Calculated properties

crystal; case; functional; remark; result
aqueous cleavage of the Si-H bond of Si(OSiH3)3-H (a cluster model of silicon's native oxide) by HF with acetic acid; 3 extra explicit H2O, [preassociated etchant] = 1 M, associative mechanism; ωB97M-V/C-PCM//B3LYP-D4; this method missed its lab check; "Gibbs free energy barrier at 25 °C (largest rise from the reactants or any preceding minimum) 94.1 kJ/mol; per-bond log10 TST rate (rate in s⁻¹) for 1 M preassociated etchant at T = 25 °C -3.7"
aqueous cleavage of the Si-N bond of Si(NH2)3-NHSiH3 (a cluster model of silicon nitride) by water (helped by acetic acid); with 3 extra explicit water molecules and 1 M etchant, via an associative route; ωB97M-V/C-PCM//B3LYP-D4; "this method missed its lab check; ωB97M-V's Si-N barriers are far below those from measured etch rates"; "Gibbs free energy barrier at 25 °C (largest rise from the reactants or any preceding minimum) 46.4 kJ/mol; log10 of the Eyring rate constant per bond (s⁻¹) at 25 °C and 1 M etchant 4.7"
aqueous Si-O scission with the H3PO4/H3O⁺ pair as the etchant (Si(OSiH3)(OH)2-OSiH3 cluster for SiO2); extra explicit H2O: 3, etchant: 1 mol/L, preassociated, mechanism: associative, path: alternative to lowest found; PBE0-D3(BJ)/SMD//B3LYP-D4; this method missed its lab check; Gibbs free energy barrier at 25 °C (largest rise from the reactants or any preceding minimum) 69.9 kJ/mol
attack of H2SO4(aq) that breaks the Si–N bond of Si(NH2)2(OH)-NHSiH3 (a cluster representing silicon nitride); 3 extra explicit H2O, [preassociated etchant] = 1 M, associative mechanism; ωB97M-V/C-PCM//B3LYP-D4; "this method missed its lab check; probably overstates the barrier, as another protonated group would leave first; ωB97M-V's Si-N barriers are far below those from measured etch rates"; "Gibbs free energy barrier at 25 °C (largest rise from the reactants or any preceding minimum) 44.9 kJ/mol; per-bond log10 TST rate (rate in s⁻¹) for 1 M preassociated etchant at T = 25 °C 4.9"
HO2⁻-induced Sn–O scission in Sn(OH)3-OSn(OH)3 (a cluster mimicking SnO2) in aqueous medium via a pathway that preserves the reagent's O–O bond; pathway with the entering group first bound to the metal, at 1 M etchant with 3 more explicit waters; r2SCAN-D4/SMD//B3LYP-D4; "this method missed its lab check; the metal has fewer neighbors than in many solids, so may react far more easily than its film; the metal may hold too few waters; ωB97M-V's barriers on metals are below measured ones; forms with a further bridge, which can be much lower, were left out"; "Gibbs free energy barrier at 25 °C (largest rise from the reactants or any preceding minimum) 39.8 kJ/mol; log10 of the Eyring rate constant per bond (s⁻¹) at 25 °C and 1 M etchant 5.8"
aqueous cleavage of the Si-H bond of Si(OSiH3)3-H (a cluster model of silicon's native oxide) by acid hydrolysis with H3O⁺; with 3 extra explicit water molecules and 1 M etchant, via an associative route; LC-ωPBE-D3(BJ)/SMD//B3LYP-D4; "this method missed its lab check; probably too high, as the hydronium must stay beside the bond"; "Gibbs free energy barrier at 25 °C (largest rise from the reactants or any preceding minimum) 140.8 kJ/mol; log10 of the Eyring rate constant per bond (s⁻¹) at 25 °C and 1 M etchant -11.9"
the aqueous cleavage of the Si-C bond of Si(OH)3-CH3 (a cluster model of a low-k organosilicate) by H3PO4; 3 further explicit waters, etchant at 1 mol/L, dissociative path; r2SCAN-D4/SMD//B3LYP-D4; this method missed its lab check; "Gibbs free energy barrier at 25 °C (largest rise from the reactants or any preceding minimum) 148.5 kJ/mol; log10 of the Eyring rate constant per bond (s⁻¹) at 25 °C and 1 M etchant -13.2"
the aqueous cleavage of the Si-O bond of Si(CH3)(OH)2-OSiH3 (a cluster model of a low-k organosilicate) by HF2⁻; 3 further explicit waters, etchant at 1 mol/L, associative path; DLPNO-CCSD(T)/CBS//B3LYP-D4 plus ωB97M-V/SMD solvation; this method missed its lab check; "Gibbs free energy barrier at 25 °C (largest rise from the reactants or any preceding minimum) 67.1 kJ/mol; log10 of the Eyring rate constant per bond (s⁻¹) at 25 °C and 1 M etchant 1.0"
aqueous-phase scission of the gallium–arsenic bond in GaCl2(H2O)-AsH2 (a molecular model for GaAs) by HF; pathway with the entering group first bound to the metal, at 1 M etchant with 3 more explicit waters; ωB97M-V/SMD//B3LYP-D4; "this method missed its lab check; the metal has fewer neighbors than in many solids, so may react far more easily than its film; the metal may hold too few waters; ωB97M-V's barriers on metals are below measured ones"; "Gibbs free energy barrier at 25 °C (largest rise from the reactants or any preceding minimum) 50.1 kJ/mol; log10 of the Eyring rate constant per bond (s⁻¹) at 25 °C and 1 M etchant 4.0"
Ta-O bond breaking by H2O2(aq), without O-O scission, in Ta2O5 modeled as a TaO(OH)2-OTaO(OH)2 cluster; +3 explicit H₂O, c(etchant) = 1 mol/L, metal first coordinates the entering group, alternative to the most favorable path found; r2SCAN-D4/SMD//B3LYP-D4; "this method missed its lab check; the metal has fewer neighbors than in many solids, so may react far more easily than its film; the metal may hold too few waters; ωB97M-V's barriers on metals are below measured ones; forms with a further bridge, which can be much lower, were left out"; Gibbs free energy barrier at 25 °C (largest rise from the reactants or any preceding minimum) 64.8 kJ/mol
reaction of HF(aq) with the low-k SiOCH model cluster Si(OSiH3)3-CH3 that cleaves the Si–C bond; plus 3 explicit H2O, etchant conc. 1 M, proceeding associatively on a path other than the lowest found; PBE0-D3(BJ)/SMD//B3LYP-D4; this method missed its lab check; Gibbs free energy barrier at 25 °C (largest rise from the reactants or any preceding minimum) 179.0 kJ/mol
aqueous-phase Si-O bond-breaking reaction between the OH⁻ anion and Si(OCH3)2(CH2CH2CH3)-OCH3; with 3 extra explicit water molecules and 1 M etchant, via an associative route; ωB97M-V/SMD//B3LYP-D4; this method missed its lab check; "Gibbs free energy barrier at 25 °C (largest rise from the reactants or any preceding minimum) 78.5 kJ/mol; log10 of the Eyring rate constant per bond (s⁻¹) at 25 °C and 1 M etchant -1.0; log_10 of the per-bond second-order Eyring rate constant (M⁻¹ s⁻¹) at 25 °C in the dilute limit -1.0"